First-principles data

VPtS2Se2 (space group C2/m) (+1% uniaxial strain along [001]) was studied in PBE+D3(BJ), where its volume equals 18.8 Å³ per atom.
W4Cr3 (space group C2/m) was studied in MACE-MPA-0 (machine-learned potential), where its volume equals 14.4 Å³ per atom.
tantalum phosphide (space group I4_1md) was studied in PET-OMAD-S (machine-learned potential), where its volume equals 15.5 Å³ per atom.
Within MACE-MPA-0 (machine-learned potential), CaCu2O2 (space group I4_1/amd) (uniaxial strain ∥ [110]: +0.8%) is found to have a volume of 13.6 Å³ per atom.